BEEF-vdW run on ZnIn3PTe4 [P1] finished: average volume per atom = 33.6 Å3/atom
HSE06 run on hexagonal Cu1 Ga1 N2 Ti4 [No. 187] finished: electronic DOS in a window of about ±0.2 eV centered on the Fermi energy = 0.398 states/eV per atom
SevenNet-0 (machine-learned potential) run on trigonal C5 Si4 Ti1 [No. 156] finished: average volume per atom = 11.0 Å3/atom
PBEsol run on monoclinic Mg5 S3 Se2 [No. 8], (001) in-plane biaxial strain of +2.4%, no out-of-plane cell relaxation finished: energy relative to the unstrained structure = 9.735 meV atom⁻¹, mean biaxial stress (tension positive) = 2.594 GPa
r²SCAN-L run on Ti2CuNi3Al2 [P-4m2] finished: average volume per atom = 12.8 Å3/atom
LDA run on tetragonal Ag2 As1 Cu1 S4 [No. 121] finished: lowest zone-center optical phonon frequency (negative if imaginary) = 46.64 cm⁻¹
HSE06 run on orthorhombic Au1 Ta2 [No. 69], using the Ta2Pd cell parameters finished: electronic DOS in a window of about ±0.2 eV centered on the Fermi energy = 0.530 states/eV per atom, average band velocity magnitude at EF = 5.976 10⁵ m/s
HSE06 run on tetragonal Ni3 Ti5 [No. 123] (remark: without LO-TO splitting) finished: highest-frequency Γ mode without LO–TO splitting = 316 cm⁻¹